ScRu2Si in P4/mmm was studied in r²SCAN, where its states at the Fermi level equals 0.44 per eV per atom. Within r²SCAN, tetragonal intermetallic Sc₅In₂Bi in I4/mcm, No. 140 is found to have a states at the Fermi level of 0.69 per eV per atom. Li4MgPt2Al in P-4m2 was studied in r²SCAN, where its states at the Fermi level equals 0.29 per eV per atom. Within r²SCAN, hexagonal intermetallic Sc₅MgGa₃ in P6₃/mcm, No. 193 is found to have a states at the Fermi level of 0.54 per eV per atom.